Simulation summary

Formula	Symmetry	Case	Theory	Remark	Principal ¹⁷O hyperfine value (smallest in size) [MHz]	Principal ¹⁷O hyperfine value (middle in size) [MHz]	Principal ¹⁷O hyperfine value (largest in size) [MHz]	Core-polarization part of the isotropic ¹⁷O hyperfine coupling [MHz]
α-quartz SiO2	No. 154	Zr_Si–O_i complex, charge +2, spin 1, about C1 symmetry, nucleus: O with 2 Si at 1.62 Å, 2.85 Å from the atom with the most spin	HSE06	-	-1.04	-1.09	-4.36	0.63
m-HfO2	-	N_i–N_i complex, charge -1, spin 1/2, about Ci symmetry, nucleus: O with 3 Hf at 2.06 to 2.11 Å and 1 N at 2.34 Å, 2.34 Å from the atom with the most spin, mean of 2 alike	HSE06	-	-2.23	-2.35	-13.6	2.52
alpha-Al2O3	No. 167	C_Al–v_Al complex, charge +1, spin 3/2, about C1 symmetry, nucleus: O with 3 Al at 1.87 to 1.98 Å, with the most spin	HSE06	a state with opposed spins is lower; the ground state is unsure	23.0	23.1	-98.8	34.1
InGaZnO4	No. 10	Zn_In, Ga and Zn ordered in rows, charge +1, spin 1, on the In site with 6 O at a mean 2.19 Å, about Cs symmetry, nucleus: O with 2 Zn at 2.06 to 2.09 Å and 2 In at 2.19 to 2.24 Å, with the most spin, mean of 2 alike	HSE06	-	21.0	22.6	-86.9	32.4
Si2N2O	No. 36	B_Si–v_O complex, charge 0, spin 1/2, about C1 symmetry, nucleus: O with 2 Si at 1.62 Å, 3.78 Å from the atom with the most spin	HSE06	-	-4.74	-4.82	-6.15	0.20
HfZrO4	Pc	Ti on Hf's site, polar orthorhombic phase, Hf and Zr in alternate (001) planes, charge -2, spin 1, about C1 symmetry, nucleus: O with 2 Zr at 2.09 to 2.21 Å, 1 Hf at 2.13 Å and 1 Ti at 2.26 Å, 2.26 Å from the atom with the most spin	HSE06	-	-0.81	0.92	2.36	0.49